Within r²SCAN, an O-for-F substitution in Li4HF3 (No. 221) (1 out of 12) is found to have a total magnetization of the cell of 1 Bohr magnetons and a highest spin magnetic moment among all atomic sites of 0.586 Bohr magnetons.
Within GGA-PBEsol, a Cr-for-Zn substitution in stannite copper zinc germanium sulfide (No. 121) (1 out of 5) is found to have a total magnetization of the cell of 4 Bohr magnetons and a highest spin magnetic moment among all atomic sites of 3.167 Bohr magnetons.
Within r²SCAN, a Zr-for-vanadium substitution in zircon-type gadolinium vanadate (Zr doping level: 25%) is found to have a total magnetization of the cell of 27 Bohr magnetons and a highest spin magnetic moment among all atomic sites of 6.939 Bohr magnetons.
A neutral O vacancy (site 3 of 3) in La2MoO6 (P21/c) (36-atom cell) was studied in r2SCAN+rVV10 (remark: doubtful: a label or description may not fit the structure that was computed), where its total magnetization of the cell equals 2 Bohr magnetons and its highest spin magnetic moment among all atomic sites equals 0.472 Bohr magnetons.
Within WC, neutral Li in an interstitial position in Rb2ZnGe (No. 63) (32 atoms per supercell) (remark: doubtful: the moment doesn't fit the electron count, so bands are partly filled on this k-mesh) is found to have a total magnetization of the cell of 0.586 Bohr magnetons and a highest spin magnetic moment among all atomic sites of 0.061 Bohr magnetons.
Within TASK, a Fe-for-Ca substitution in CaV2O5 (No. 59) (1 out of 4) (remark: not the ground state) is found to have a total magnetization of the cell of 12 Bohr magnetons and a highest spin magnetic moment among all atomic sites of 3.741 Bohr magnetons.
A neutral Ga monovacancy (site 2 of 4) in ordered In0.2Ga0.8P (No. 160) (30 atoms per supercell) was studied in r²SCAN (remark: doubtful), where its total magnetization of the cell equals 0.938 Bohr magnetons and its highest spin magnetic moment among all atomic sites equals 0.246 Bohr magnetons.
Within r2SCAN+rVV10, Cu substituting for Mg in RbMgCl3 (Pm-3m) (1 in 7) is found to have a total magnetization of the cell of 1 Bohr magnetons and a highest spin magnetic moment among all atomic sites of 0.595 Bohr magnetons.
Within rev-vdW-DF2, an Al-for-Sn substitution (next to 6 S) in ordered SnS1.5Se0.5 (No. 156) (1 out of 8) (remark: doubtful) is found to have a total magnetization of the cell of 0.019 Bohr magnetons and a highest spin magnetic moment among all atomic sites of 0.002 Bohr magnetons.
An Ag-for-Ga substitution in wolframite-type gallium tantalate (1 out of 4) was studied in LMBJ, where its total magnetization of the cell equals 2 Bohr magnetons and its highest spin magnetic moment among all atomic sites equals 0.846 Bohr magnetons.
Within vdW-DF2, Bi substituting for Cu in orthorhombic CuGeO3 (Pmma) (1 in 6) (remark: not the ground state; doubtful: the moment doesn't fit the electron count, so bands are partly filled on this k-mesh) is found to have a total magnetization of the cell of 1.665 Bohr magnetons and a highest spin magnetic moment among all atomic sites of 0.449 Bohr magnetons.
Neutral Cu in an interstitial position in Na2LiIrCl6 (No. 146) (40 atoms per supercell) was studied in r²SCAN (remark: doubtful), where its total magnetization of the cell equals 1 Bohr magnetons and its highest spin magnetic moment among all atomic sites equals 0.226 Bohr magnetons.
A neutral Rh antisite on the Ga site in LiRh4GaO8 (No. 216) (56 atoms per supercell) was studied in GGA-PBEsol, where its total magnetization of the cell equals 2 Bohr magnetons and its highest spin magnetic moment among all atomic sites equals 1.262 Bohr magnetons.
A Mn-for-Cr substitution in CrAuF6 (No. 148) (1 out of 4) was studied in r2SCAN+rVV10, where its total magnetization of the cell equals 5 Bohr magnetons and its highest spin magnetic moment among all atomic sites equals 2.661 Bohr magnetons.
Within r2SCAN+D3(BJ), a P-for-O substitution (next to 1 Ga and 2 Sc) in ScGaO3 (No. 15) (1 out of 24) is found to have a total magnetization of the cell of 1 Bohr magnetons and a highest spin magnetic moment among all atomic sites of 0.398 Bohr magnetons.
A Mn-for-Rh substitution in Sr3ScRhO6 (No. 167) (1 out of 4) was studied in r²SCAN, where its total magnetization of the cell equals 4 Bohr magnetons and its highest spin magnetic moment among all atomic sites equals 3.402 Bohr magnetons.
A Bi-for-Mg substitution in tetragonal magnesium fluoride (1 out of 8) was studied in mBJ, where its total magnetization of the cell equals 1 Bohr magnetons.
A Ni-for-In substitution in wurtzite indium phosphide (1 out of 18) was studied in r²SCAN (remark: doubtful: the moment doesn't fit the electron count, so bands are partly filled on this k-mesh), where its total magnetization of the cell equals 2.249 Bohr magnetons and its highest spin magnetic moment among all atomic sites equals 1.151 Bohr magnetons.
Within r²SCAN, Se substituting for S (site 1 of 2) in Mg5MnS6 (C2/m) (16.7% Se) is found to have a total magnetization of the cell of 5 Bohr magnetons and a highest spin magnetic moment among all atomic sites of 4.493 Bohr magnetons.
Within GGA-PBEsol, Pb substituting for Mo in MoNi7 (Fm-3m) (1 in 4) (remark: doubtful: two programs disagree under PBEsol) is found to have a total magnetization of the cell of 6.606 Bohr magnetons.
A Bi-for-Ti substitution in ilmenite nickel(II) titanate (No. 148) (Bi doping level: 12.5%) was studied in GGA-PBEsol (remark: not the ground state), where its total magnetization of the cell equals 15.02 Bohr magnetons and its highest spin magnetic moment among all atomic sites equals 1.495 Bohr magnetons.
Within DFT-LDA, a Zn-for-Li substitution in K2LiSb (No. 63) (1 out of 8) (remark: doubtful) is found to have a total magnetization of the cell of 0.057 Bohr magnetons and a highest spin magnetic moment among all atomic sites of 0.012 Bohr magnetons.
An Au-for-Mg substitution (5-fold site) in magnesium boron nitride (No. 123) (1 out of 24) was studied in GGA-PBEsol (remark: doubtful), where its total magnetization of the cell equals 1 Bohr magnetons.
Within rVV10, an As-for-Mo substitution in α-molybdenum(VI) oxide (As doping level: 25%) is found to have a total magnetization of the cell of 0.988 Bohr magnetons and a highest spin magnetic moment among all atomic sites of 0.509 Bohr magnetons.